compound, symmetry, case, functional, remark, minimum optical phonon frequency ω_min at the Γ point (imaginary modes negative) [1/cm]
Fe3As, Pm-3n, -, PBEsol, -, 119.4
PdIr2Si2, P-3m1, -, r2SCAN, -, 112.5
SrCaPt2O6, C2/m, -, PBEsol, -, 54.44
Na4SrAs2, R-3m, -, PET-MAD-S 1.6 (machine-learned potential), -, 81.80
Cr2AuSe4, Fd-3m, -, PET-OMat-S (machine-learned potential), -, 64.76
BaPbSnBiO6, F-43m, -, MACE-MPA-0 (machine-learned potential), -, -184.5
VCr2MgB4, Pmmm, -, SevenNet-l3i5 (machine-learned potential), -, 161.9
LuCuCoP2, I-4m2, -, PET-OMat-S (machine-learned potential), -, 112.6
TiPdNiAl, P-6m2, -, PET-OMat-S (machine-learned potential), -, 77.34
MgBeZn2S4, I-42m, -, MACE-MPA-0 (machine-learned potential), -, 102.5
Ag4Cu5, I4/mmm, -, EAM (force field), doubtful: it relaxed to a cell whose proportions differ from the given one's by over 8%, 50.30
Co2NiSn, P4/mmm, keeping the Co2NiGa lattice, MACE-MPA-0 (machine-learned potential), -, 153.4
Ge7Si, P-4m2, +1% uniaxial strain parallel to [100], Tersoff (force field), -, 99.57
Ti3Co4Pt, R-3m, -, PET-OMat-S (machine-learned potential), -, 101.2
Pd3Si4, R-3m, -, PET-MAD-S 1.6 (machine-learned potential), -, 66.05
NbRu2Ni3Al4, P4mm, -, SevenNet-0 (machine-learned potential), -, 58.99
Au2GaSe3, Cc, -, MACE-MPA-0 (machine-learned potential), -, 14.81
Li5IrO4, C2/m, -, MACE-MPA-0 (machine-learned potential), -, 115.2
Y2W, I4/mmm, pressurized to 8 GPa, PBEsol, -, 122.6
Nb5O2, I4/mmm, -, HSE06+D3(BJ), -, 68.57
CaMg5GaSn, C2/c, -, PET-MAD-S 1.6 (machine-learned potential), -, 78.26
Ni2CoCuIn8, P422, -, PBEsol, -, 58.80
CoPt6Sn, P4/mmm, -, PBEsol, -, 70.30
Mg4RuCu3, P4/mmm, -, PET-OMat-S (machine-learned potential), -, 80.53
PdCu2Al, P4/mmm, -, EAM (force field), doubtful: it relaxed to a cell whose proportions differ from the given one's by over 8%, 119.1
Nb2WIrO8, Imm2, -, PET-OMat-S (machine-learned potential), -, 118.4
C6H11F6N2P, P2_1/c, pressurized to 2 GPa, PET-OMat-S+D3(BJ) (machine-learned potential), -, 43.94
C4H12Br6O4Ta2, P-1, -, r2SCAN+D3(BJ), -, 28.54
B2 CuZn, -, biaxially strained by -1.5% in the (111) plane, LDA, -, 231.9
BaRa2In3Si3H3, R3, -, PBEsol, -, 58.32
Rh4Ni5, I4/mmm, -, PET-OMat-S (machine-learned potential), -, 142.2
CoInAl2, Cmcm, -, MACE-MPA-0 (machine-learned potential), doubtful: it relaxed to a cell whose proportions differ from the given one's by over 8%, 79.66